{"compound": "slab model of the monoclinic Hf0.5Zr0.5O2 (111) surface (P21/c, free-standing, 5 cation layers)", "system": "Hf/Zr in alternate layers, double-sided adsorption, 4 HF per side, cell area 49 Å²", "method": "r2SCAN+rVV10", "remark": "the same calculation in HSE06 missed its lab check; sensitive to the arrangement of H; the k-mesh can miss a band edge", "ionisation energy (from the bulk band edge, face with the higher vacuum level) [eV]": 7.56, "ionisation energy (from the bulk band edge, face with the lower vacuum level) [eV]": 7.51}
{"compound": "the gas-phase reaction InF → In + F", "method": "a collision-limit estimate on ωB97M(2)//PBE0-D3(BJ)", "remark": "not checked against measurements; spin-orbit coupling is treated only roughly", "log10 of an upper bound on the high-pressure rate constant in s⁻¹ (200 °C)": -42.4, "log10 of an upper bound on the high-pressure rate constant in s⁻¹ (300 °C)": -32.4, "log10 of an upper bound on the high-pressure rate constant in s⁻¹ (400 °C)": -25.4}
{"compound": "low-density a-InGaZnO4 (ρ = 5.53 g/cm³)", "system": "Zn atom (bonded to 4 O at 1.94 to 1.98 Å), quenched structure 6, no defects", "method": "LAK on r2SCAN geometries", "remark": "such values missed their lab check; a learned potential made the glass", "quadrupole coupling C_Q of ⁶⁷Zn [MHz]": -7.7}
{"compound": "an isolated pair of neutral Mg and Tl atoms", "system": "lowest electronic state found, positive if the Tl end is positive", "method": "scalar-relativistic r2SCAN", "dipole moment (2 Å apart) [D]": -0.28, "dipole moment (2.2 Å apart) [D]": -0.52, "dipole moment (2.4 Å apart) [D]": -0.67, "dipole moment (2.6 Å apart) [D]": -0.74, "dipole moment (2.8 Å apart) [D]": -0.75}
{"compound": "dissociative electron attachment to gas-phase Mo(C2H4)(CO)2 producing Mo(CO)2⁻ and C2H4", "method": "CCSD(T)//ωB97X-D3(BJ)", "remark": "not checked against measurements; some of this molecule's thresholds have a large triples correction", "thermochemical threshold energy at 0 K [eV]": 0.52}
{"compound": "amorphous In-Ga-Zn oxide (In:Ga:Zn = 4:2:3)", "system": "O atom (bonded to 2 In, 1 Ga and 1 Zn; to 2 In, 2 Ga and 1 Zn without the defect; 2.37 Å from the defect) at an O vacancy (charge +2; the missing O was bonded to 2 In and 1 Ga; nearest metals In at 2.3 Å, In at 2.3 Å, Ga at 2.4 Å, Zn at 2.6 Å and Zn at 3.4 Å)", "method": "HSE06 on r2SCAN geometries", "remark": "such values missed their lab check; a learned potential made the glass", "quadrupole coupling C_Q of ¹⁷O [MHz]": -3.25}
{"compound": "second intermediate species formed when an aqueous HF2⁻ ion breaks the zirconium–oxygen bond of the ZrO2 model compound Zr(OH)3-OZr(OH)3", "system": "3 further explicit waters, etchant at 1 mol/L, a path on which the metal first binds the new group; at this point: with the bond whole and a new group other than water on the metal", "method": "B3LYP-D4/C-PCM", "Zr-O distance (bond to the leaving group) [Å]": 2.025}
{"compound": "the gas-phase dissociative ionization e⁻ + TiCpH → TiH⁺ + Cp + 2 e⁻", "method": "r2SCAN-D4//ωB97X-D3(BJ)", "remark": "not checked against measurements", "thermochemical threshold energy at 0 K [eV]": 11.01}
{"compound": "single adatom of Rh on a one-layer-thick MoS2 sheet", "method": "transition-state theory on rev-vdW-DF2 with r2SCAN+rVV10's prefactor", "remark": "the same calculation in r2SCAN+rVV10 missed its lab check on barriers", "rate per path of hopping in the easiest direction (25 °C) [s⁻¹]": 0.27, "rate per path of hopping in the easiest direction (100 °C) [s⁻¹]": 130, "rate per path of hopping in the easiest direction (250 °C) [s⁻¹]": 140000, "rate per path of hopping in the easiest direction (400 °C) [s⁻¹]": 7e+06}
{"compound": "S occupying Al sites at the coincidence-lattice interface of RuAl(110) against Si-terminated SiC(111) of the 3C polytype", "system": "area per solute 1.64 nm², supercell with 13:20 surface cells, rotation angle 16.1°, in-plane strains in SiC of 0.8% and -1.3%", "method": "RPBE", "remark": "not checked against measurements; an idealized interface, with no sites tried inside the SiC", "segregation energy from a substitutional site in bulk RuAl (negative if bound) (most stable site) [eV]": -0.98}
{"compound": "gas-phase dissociation MoO2Cl2(OMe2)⁻ (in loosely held pieces) → MoOCl2(OMe2)⁻ (as loosely held pieces) + O", "method": "ωB97M-V//ωB97X-D3(BJ)", "remark": "not checked against measurements", "dissociation energy at 0 K [eV]": 6.37}
{"compound": "one W atom on free-standing graphene with a six-atom hole (one ring) whose 6 rim atoms are replaced by O", "method": "HSE06+rVV10 on r2SCAN+rVV10 geometries", "remark": "not checked against measurements; assumes that the spin changes freely", "barrier to pass through the sheet from where it lands [eV]": 1.15}